First-principles data

FeB-type titanium monoboride, +1.2% biaxial strain in the (010) plane by r2SCAN -> N(E) within ~0.2 eV of EF 0.470 states/eV per atom, strain energy per atom 4.961 meV per atom, average in-plane stress (tensile positive) 6.054 GPa
Cr3Fe3Ge2 (R32) by r2SCAN -> N(E) within ~0.2 eV of EF 0.729 states/eV per atom, spin polarization around the Fermi energy -2.82 %, largest on-site spin moment 2.126 μ_B
Ta6InBi (No. 200) by WC -> N(E) within ~0.2 eV of EF 1.224 states/eV per atom
Fe5Ni3 (No. 139) by PBEsol -> N(E) within ~0.2 eV of EF 1.175 states/eV per atom, spin polarization around the Fermi energy -70.50 %, largest on-site spin moment 2.691 μ_B